With RPBE//rev-vdW-DF2, we obtain for the reaction Al(N(CH3)2)(Cp)* → Al(Cp)* + N(CH3)2* on Al-terminated Al3Ta(110) (remark: this method puts whole depositions too far uphill) a reaction energy (each species adsorbed separately) of 0.31 eV.

Calculations on the reaction Rh(EtCp)(cod)* + O* → Rh(cyclo[C(CHCH3)CHCHCHCH])(cod)* + OH* on Rh(111) (cod: 1,5-cyclooctadiene) with RPBE//rev-vdW-DF2 (remark: this method puts whole depositions too far uphill) yield a reaction energy (each species adsorbed separately) of -0.26 eV.

Calculations on cyclo[C(C(C)(CH₃))CHCC(CH₂)CHCH]_ad + O_ad → cyclo[C(C(C)(CH₃))CCC(CH₂)CHCH]_ad + OH_ad on the (0001) surface of Ru with r2SCAN+rVV10//rev-vdW-DF2 (remark: not checked against measurements) yield a reaction energy (each species adsorbed separately) of 1.14 eV.

With optB88-vdW//r2SCAN+rVV10, we obtain for the reaction C5H13O2Si* + H* → C3H8 + C2H6O2Si* at a full inhibitor layer of trimethoxy(propyl)silane (bound by Si(nPr)(OMe)3 + H* → SiC5H13O2* + CH4O; 2.8 per nm²) on non-crystalline SiO₂ with 4.1 surface OH groups per square nanometer (1.45 nm² cell) (remark: r2SCAN+rVV10 missed its lab check on layers' densities and losses; one patch of a glass that a learned potential made; the slab has a lower form) a reaction energy (to the adsorbed products) of -0.76 eV, a reaction energy (to the separated products) of -0.49 eV and a desorption energy of the gaseous product of 0.27 eV.

Calculations on the reaction O-H* + O-SiMe2(NMe2)* → (O)2SiMe2* + HNMe2 (later ligand exchange; following O-H* + SiMe2(NMe2)2 → O-SiMe2(NMe2)* + HNMe2; the grafted Si is bonded to one O of the surface) on hydroxyl-terminated α-Al₂O₃(0001), 15.3 bridging OH per nm² (1.37 nm² cell) with HSE06-D3(BJ)//r2SCAN+rVV10 (remark: not checked against measurements) yield a reaction energy (to the separated products) of 0.47 eV, a reaction energy (to the adsorbed products, before desorption) of 0.02 eV and a desorption energy of the gaseous product of 0.45 eV.

Calculations on the reaction Cl* + H* → HCl(g) (recombinative desorption) at two bonded surface atoms (Ge-Cl and Sn-H) on otherwise H-covered Ge(110) (1.36 nm² cell) with rev-vdW-DF2//r2SCAN+rVV10 (remark: not checked against measurements) yield a reaction energy (to the separated products) of 1.26 eV, a reaction energy (to the adsorbed products, before desorption) of 1.08 eV and a desorption energy of the gaseous product of 0.18 eV.

With r2SCAN+rVV10//rev-vdW-DF2, we obtain for Al(CH₃CH(CH₂)CH₃)F₂* → AlF₂* + CH₃CH(CH₂)CH₃* on the Al-terminated γ-TiAl(110) surface (remark: this method puts whole depositions too far uphill; the slab's lower magnetic state isn't used) a reaction energy (each species adsorbed separately) of 0.68 eV.

Calculations on the dissociation of SiF₂I* into SiFI* and F* on Si-terminated hexagonal MoSi₂(101̄1) with r2SCAN+rVV10//rev-vdW-DF2 (remark: not checked against measurements; the surface itself rearranges) yield a reaction energy (each species adsorbed separately) of -0.03 eV.

With r2SCAN+rVV10, we obtain for the reaction SiH2* → SiH* + H* (decomposition of an adsorbed fragment; the group's H moves to a surface Si atom that is bonded to its site) bridging neighbouring atoms of two dimers in one row (Si and Si) on otherwise clean 2×1-reconstructed Si(001) under an in-plane strain of −3.0% (2.22 nm² cell) (remark: not checked against measurements) a reaction energy (to the product, at the best site found) of -0.44 eV.

With optB88-vdW//rev-vdW-DF2, we obtain for the reaction Ta((CH3)3CN)(N(CH3)2)* → Ta(N(CH3)2)* + (CH3)3CN* on Si-terminated TaSi2(10-12) (remark: this method puts whole depositions too far uphill) a reaction energy (each species adsorbed separately) of 0.46 eV.

With r2SCAN+rVV10//rev-vdW-DF2, we obtain for Mo(NH₂)I₂* dissociation to MoI₂* + NH₂* on β-Mo₂N(001) (Mo/N termination) (remark: this method puts whole depositions too far uphill; the program warned about an electronic state) a reaction energy (each species adsorbed separately) of 0.41 eV.

Calculations on the dissociation of adsorbed B2 to 2 adsorbed B atoms on the Si termination of IrSi(011) (cell with b < a < c) with rev-vdW-DF2 (remark: not checked against measurements) yield a reaction energy (each species adsorbed separately) of 0.93 eV.

Calculations on MoO₂Br* → MoO₂* + Br* on Mo(110) with optB88-vdW//rev-vdW-DF2 (remark: this method puts whole depositions too far uphill) yield a reaction energy (each species adsorbed separately) of -0.51 eV.

With RPBE//rev-vdW-DF2, we obtain for the reaction SiHI* → SiI* + H* on Si-terminated CoSi2(111) (remark: not checked against measurements) a reaction energy (each species adsorbed separately) of -0.33 eV.

With RPBE//rev-vdW-DF2, we obtain for CHC* → CH* + C* on Hf/N-terminated HfN(100) (remark: not checked against measurements; the program warned about an electronic state) a reaction energy (each species adsorbed separately) of 1.93 eV.

Calculations on the reaction O-H* + HfCl4 → O-HfCl3* + HCl at a full inhibitor layer of butylamine (bound by BuNH2 + OH* → C4H10N* + H2O; 4.2 per nm²), less one molecule per cell, on non-crystalline HfO₂ with 6.7 surface OH groups per square nanometer (1.19 nm² cell) with r2SCAN+rVV10 (remark: not checked against measurements; one patch of a glass that a learned potential made; the separated products may be too high) yield a reaction energy (from the separated reactants to the separated products) of -1.03 eV.

Calculations on the reaction HfCl4 → HfCl3* + Cl* at a full inhibitor layer of hexanethiol (bound by HexSH → C6H13S* + ½ H2; 6.1 per nm²) on clean (111) surface of copper (1.48 nm² cell) with optB88-vdW//r2SCAN+rVV10 (remark: not checked against measurements; a product has no bond to the surface, and might desorb; includes a rearrangement of the surface; the inhibitors move aside, over an unknown barrier) yield a reaction energy (from the separated reactants to the adsorbed products) of 0.49 eV.

With optB88-vdW//r2SCAN+rVV10, we obtain for the reaction [C4H9O3P]H* + MoCl5 → [C4H9O3P]MoCl4* + HCl at a full inhibitor layer of butylphosphonic acid (bound by BuPO3H2 + OH* → PC4H10O3* + H2O; 4.7 per nm²), less one molecule per cell, on amorphous Ta2O5 with 4.7 OH per nm² (1.27 nm² cell) (remark: not checked against measurements; a chelated product may be lower; one patch of a glass that a learned potential made; the reference layer relaxed to a lower form; the separated products may be too high; the slab has a lower form) a reaction energy (from the separated reactants to the separated products) of -0.39 eV.

Calculations on the reaction CH2CHCH2* → CH2CHCH* + H* on Si-terminated MnP-type RhSi(011) (axes b < a < c) with RPBE//rev-vdW-DF2 (remark: not checked against measurements) yield a reaction energy (each species adsorbed separately) of 0.23 eV.

Calculations on COH_ads → CO_ads + H_ads on silicon-terminated TiSi₂(111) with the C54 structure with rev-vdW-DF2 (remark: not checked against measurements) yield a reaction energy (each species adsorbed separately) of -1.08 eV.

With rev-vdW-DF2, we obtain for CHCHCCHCH* → CHCHCCHC* + H* on Ni(111) (remark: not checked against measurements) a reaction energy (each species adsorbed separately) of 0.10 eV.

With r2SCAN+rVV10, we obtain for the reaction Hf(MeCp)2Me2 → C14H19Hf* + H* (by C-H scission; Hf(MeCp)2Me2 = dimethylbis(methylcyclopentadienyl)hafnium) on clean (111) surface of platinum (1.07 nm² cell) (remark: not checked against measurements; its electronic state is in doubt) a reaction energy (from the separated reactants to the adsorbed products) of -2.70 eV.

Calculations on AlHBr* → AlH* + Br* on W(110) with optB88-vdW//rev-vdW-DF2 (remark: this method puts whole depositions too far uphill) yield a reaction energy (each species adsorbed separately) of -0.09 eV.

With optB88-vdW//r2SCAN+rVV10, we obtain for the reaction MoOCl4 → MoOCl3* + Cl* on Cu₂O(100) slab with 5.6 bridge-bonded OH per nm² (native Cu oxide model) (1.43 nm² cell) (remark: not checked against measurements) a reaction energy (from the separated reactants to the adsorbed products) of -1.77 eV.